Simulation summary

DySc(BO3)2 [C2] by r²SCAN => E_f -3.29 eV/atom
KSnAsS [P3m1] by r²SCAN => E_f -0.62 eV/atom
Al3AsSeS2 [Pm] by r²SCAN => E_f -0.98 eV/atom
PdPt3 [Pm-3m] by r²SCAN => E_f -0.03 eV/atom
Cs2KSbBr6 [Fm-3m] by r²SCAN+rVV10 => E_f -1.50 eV/atom
K2NiSe2 (potassium nickel selenide) [Immm] by r²SCAN+rVV10 => E_f -0.97 eV/atom
OsP3 (osmium phosphide) [Pnma] by r²SCAN => E_f -0.41 eV/atom
Cs2S2O6 [P63mc] by r²SCAN+rVV10 => E_f -1.83 eV/atom
Ca8Si17O36F12 [P2] by r²SCAN => E_f -3.33 eV/atom
Hf2SnB2 (hafnium tin boride) [P63/mmc] by r²SCAN => E_f -0.80 eV/atom
Li2TlFeF6 (lithium thallium iron fluoride) [R-3] by r²SCAN+U => E_f -2.69 eV/atom
SrSmO(BO3) [Amm2] by GGA-PBEsol => E_f -3.05 eV/atom
MnSbSe2Cl [C2/m] by r²SCAN+rVV10 => E_f -0.82 eV/atom
BaPtSb (barium platinum antimonide) [P63/mmc] by r²SCAN+rVV10 => E_f -1.06 eV/atom
Rb2CoH5 (rubidium cobalt hydride) [Cmcm] by r²SCAN => E_f -0.20 eV/atom
intermetallic Rb2Pd2PbSn [Pm] by GGA-PBEsol => E_f -0.30 eV/atom
MoAs2Te2 [P3m1] by r²SCAN+D4 => E_f -0.18 eV/atom
antiperovskite Lu3InN [Pm-3m] by r²SCAN => E_f -1.14 eV/atom
InBF4 [P213] by r²SCAN => E_f -2.71 eV/atom
CaBrCl [Pmn21] by r²SCAN+rVV10 => E_f -2.52 eV/atom
ThAgPb [P63mc] by GGA-PBEsol => E_f -0.26 eV/atom
Ba2Au3Ge5 [Ibam] by r²SCAN => E_f -0.50 eV/atom
intermetallic NaAg2Bi [P6/mmm] by r²SCAN => E_f 0.05 eV/atom
La3TlN (lanthanum thallium nitride) [Pm-3m] by r²SCAN+rVV10 => E_f -1.02 eV/atom